Computed values

HSE run on Au4Y4SiGe3 (Cm), -1.2% biaxial strain parallel to (010) finished: density of states within about 0.4 eV of the Fermi level = 0.262 states/eV per atom, energy relative to the unstrained cell = 3.119 meV/atom, mean in-plane stress, positive in tension = -2.086 GPa
HSE run on FeScSb (P6_3mc), ferromagnetic finished: density of states within about 0.4 eV of the Fermi level = 0.340 states/eV per atom, spin polarisation near the Fermi level = -53.23 %, largest spin moment on one atom = 2.628 μB
r²SCAN run on CuAsTe (Pbcn) finished: density of states within about 0.4 eV of the Fermi level = 0.187 states/eV per atom
BLYP run on SrCaPd2CuGe3 (P1) finished: density of states within about 0.4 eV of the Fermi level = 0.538 states/eV per atom
HISS run on Pd11Hf9 (I4/m) finished: density of states within about 0.4 eV of the Fermi level = 0.422 states/eV per atom
OFR2 run on Cr2HfZr2S8 (C2/m) finished: density of states within about 0.4 eV of the Fermi level = 0.350 states/eV per atom, spin polarisation near the Fermi level = 10.22 %, largest spin moment on one atom = 2.809 μB
r²SCAN run on MgCdY6Al4 (P4/mmm) finished: density of states within about 0.4 eV of the Fermi level = 0.512 states/eV per atom, shear modulus (Hill average) = 33.53 GPa, Young's modulus (Hill average) = 84.88 GPa, elastic constant C11 = 79.07 GPa, elastic constant C12 = 48.81 GPa, elastic constant C13 = 53.17 GPa
HSE run on Rh4Ti4As3P (Pm) finished: density of states within about 0.4 eV of the Fermi level = 0.206 states/eV per atom
r²SCAN+SOC run on Ag3Au8 (C2/m), -3% biaxial strain parallel to (001) finished: density of states within about 0.4 eV of the Fermi level = 0.262 states/eV per atom
GGA-PBEsol run on Ni7PtCuRu3 (Pmmm), at the lattice parameters of Fe3CuPtNi7 finished: density of states within about 0.4 eV of the Fermi level = 1.594 states/eV per atom
r²SCAN run on GaCoFe14 (Cmmm) finished: density of states within about 0.4 eV of the Fermi level = 0.512 states/eV per atom, spin polarisation near the Fermi level = -36.26 %, largest spin moment on one atom = 2.622 μB
r²SCAN+rVV10 run on Ga2Cu2ZrHf (P-6m2), P-6m2-ordered, unlike-pair fraction 75% finished: density of states within about 0.4 eV of the Fermi level = 0.468 states/eV per atom